atomic silicon adsorbed as a layer on Rh(100), cell cross-section 1.16 nm^2; RPBE//rev-vdW-DF2; integral formation energy per adsorbate at 0.9 nm⁻², SiH$_4$(g)/H$_2$(g) references -1.85 eV; integral formation energy per adsorbate at 2.6 nm⁻², SiH$_4$(g)/H$_2$(g) references -1.83 eV; integral formation energy per adsorbate at 5.2 nm⁻², SiH$_4$(g)/H$_2$(g) references -1.74 eV; integral formation energy per adsorbate at 7.7 nm⁻², SiH$_4$(g)/H$_2$(g) references -1.55 eV; integral formation energy per adsorbate at 13.8 nm⁻², SiH$_4$(g)/H$_2$(g) references -1.01 eV; integral formation energy per adsorbate at 17.2 nm⁻², SiH$_4$(g)/H$_2$(g) references -0.82 eV